Within scalar-relativistic CCSD(T), an isolated Cu⁰–I⁰ atom pair (lowest electronic state found, relative to the separated-atom limit) (remark: not checked against measurements) is found to have a two-body interaction energy at 1.8 Å separation of 0.697 eV, a two-body interaction energy at 2 Å separation of -2.008 eV and a two-body interaction energy at 2.2 Å separation of -2.907 eV.
Within scalar-relativistic ωB97M-V, an isolated Be⁰–Zn⁰ atom pair (lowest electronic state found, relative to the separated-atom limit) (remark: not checked against measurements) is found to have a two-body interaction energy at 1.4 Å separation of 6.695 eV, a two-body interaction energy at 1.5 Å separation of 4.941 eV, a two-body interaction energy at 1.6 Å separation of 3.710 eV, a two-body interaction energy at 1.8 Å separation of 1.871 eV, a two-body interaction energy at 2 Å separation of 0.916 eV and a two-body interaction energy at 2.2 Å separation of 0.432 eV.
an isolated He⁰–Ni⁰ atom pair (lowest electronic state found, relative to the separated-atom limit) was studied in scalar-relativistic LDA (remark: not checked against measurements), where its two-body interaction energy at 0.05 Å separation equals 11065.0 eV, its two-body interaction energy at 0.07 Å separation equals 6962.4 eV, its two-body interaction energy at 0.1 Å separation equals 4095.0 eV, its two-body interaction energy at 0.125 Å separation equals 2872.6 eV, its two-body interaction energy at 0.15 Å separation equals 2112.4 eV and its two-body interaction energy at 0.2 Å separation equals 1233.1 eV.
Within scalar-relativistic Hartree-Fock, an isolated pair of neutral K and Br atoms (lowest electronic state found, relative to the separate atoms) (remark: not checked against measurements) is found to have a two-body interaction energy at 1.8 Å separation of 7.711 eV, a two-body interaction energy at 2 Å separation of 2.359 eV, a two-body interaction energy at 2.2 Å separation of -0.554 eV and a two-body interaction energy at 2.4 Å separation of -2.040 eV.
an isolated Cu⁰–Xe⁰ atom pair (lowest electronic state found, relative to the separated-atom limit) was studied in scalar-relativistic Hartree-Fock (remark: not checked against measurements), where its two-body interaction energy at 2.2 Å separation equals 1.903 eV, its two-body interaction energy at 2.4 Å separation equals 1.209 eV and its two-body interaction energy at 2.6 Å separation equals 0.858 eV.
Within scalar-relativistic MP2, an isolated N⁰–Cs⁰ atom pair (lowest electronic state found, relative to the separated-atom limit) (remark: not checked against measurements) is found to have a two-body interaction energy at 1.1 Å separation of 42.46 eV, a two-body interaction energy at 1.2 Å separation of 25.45 eV, a two-body interaction energy at 1.3 Å separation of 15.04 eV, a two-body interaction energy at 1.4 Å separation of 8.736 eV, a two-body interaction energy at 1.5 Å separation of 4.963 eV and a two-body interaction energy at 1.6 Å separation of 2.754 eV.
an isolated Mg⁰–Rh⁰ atom pair (lowest electronic state found, relative to the separated-atom limit) was studied in scalar-relativistic CCSD(T) (remark: not checked against measurements), where its two-body interaction energy at 1.1 Å separation equals 56.88 eV, its two-body interaction energy at 1.2 Å separation equals 35.85 eV, its two-body interaction energy at 1.3 Å separation equals 22.57 eV, its two-body interaction energy at 1.4 Å separation equals 14.27 eV, its two-body interaction energy at 1.5 Å separation equals 9.032 eV and its two-body interaction energy at 1.6 Å separation equals 5.371 eV.
Within scalar-relativistic Hartree-Fock, an isolated H⁰–As⁰ atom pair (lowest electronic state found, relative to the separated-atom limit) (remark: not checked against measurements) is found to have a two-body interaction energy at 0.6 Å separation of 47.29 eV, a two-body interaction energy at 0.7 Å separation of 28.33 eV, a two-body interaction energy at 0.8 Å separation of 16.44 eV, a two-body interaction energy at 0.9 Å separation of 8.942 eV, a two-body interaction energy at 1 Å separation of 4.261 eV and a two-body interaction energy at 1.1 Å separation of 1.387 eV.